Computed values

r²SCAN run on Mo₃Hf₃Ge₂As [P-62m] finished: crystal density = 11.34 g/cm3, atomisation energy per atom = 5.75 eV atom⁻¹, density of states at the Fermi level = 0.875 per eV per atom
r2SCAN+rVV10 run on SrBiI [P21/m] finished: crystal density = 6.62 g/cm3, atomisation energy per atom = 3.33 eV atom⁻¹, density of states at the Fermi level = 0.048 per eV per atom
r²SCAN run on ordered Mg₀.₅Zn₀.₅As₂ [F222] finished: crystal density = 4.74 g/cm3, formation energy with respect to competing phases = 56 meV per atom, atomisation energy per atom = 2.73 eV atom⁻¹
r²SCAN run on WLiCsO₄ [P6₃], no spin finished: crystal density = 4.72 g/cm3, atomisation energy per atom = 5.50 eV atom⁻¹
r²SCAN run on In₂Mg₂Li [Cmmm], no spin finished: crystal density = 4.40 g/cm3, atomisation energy per atom = 2.16 eV atom⁻¹, density of states at the Fermi level = 0.306 per eV per atom
r2SCAN+rVV10 run on MoO₇Se₂ [P1] finished: crystal density = 4.31 g/cm3, atomisation energy per atom = 4.36 eV atom⁻¹
r²SCAN run on full-Heusler SnCaLi₂ finished: crystal density = 3.46 g/cm3, formation energy with respect to competing phases = -53 meV per atom, atomisation energy per atom = 2.70 eV atom⁻¹, density of states at the Fermi level = 0.02 per eV per atom
PBEsol run on Sb2SiO5 [C2/c] finished: crystal density = 4.30 g/cm3
r2SCAN+rVV10 run on ScAgS₂ [P-3m1] finished: crystal density = 4.75 g/cm3, formation energy with respect to competing phases = -15 meV per atom, atomisation energy per atom = 4.82 eV atom⁻¹
HSE06 run on PbTlBaH [P3m1] finished: crystal density = 8.01 g/cm3, formation energy with respect to competing phases = 69 meV per atom
r2SCAN+rVV10 run on Pt₃K₄ [R-3m] finished: crystal density = 5.60 g/cm3, formation energy with respect to competing phases = 254 meV per atom, atomisation energy per atom = 3.08 eV atom⁻¹
r²SCAN run on NiFe₂Si [F-43m] finished: crystal density = 7.41 g/cm3, formation energy with respect to competing phases = 13 meV per atom, atomisation energy per atom = 4.97 eV atom⁻¹, density of states at the Fermi level = 0.43 per eV per atom
r2SCAN+rVV10 run on In₃AgK₂Se₆ [C2/c] finished: crystal density = 4.65 g/cm3, formation energy with respect to competing phases = -2 meV per atom, atomisation energy per atom = 3.34 eV atom⁻¹
r2SCAN+rVV10 run on MoGeAs [C2/m] finished: crystal density = 8.07 g/cm3, formation energy with respect to competing phases = 51 meV per atom, atomisation energy per atom = 4.56 eV atom⁻¹, density of states at the Fermi level = 0.11 per eV per atom
r²SCAN run on AgTlF₂ [Pmmn] finished: crystal density = 8.56 g/cm3, formation energy with respect to competing phases = 61 meV per atom, atomisation energy per atom = 3.17 eV atom⁻¹
r²SCAN run on HBO₂ [Pna2₁] finished: crystal density = 2.67 g/cm3, atomisation energy per atom = 5.49 eV atom⁻¹; vs measured: HBO2 (cubic, P-43n): density = 2.487 g/cm³ (single crystal)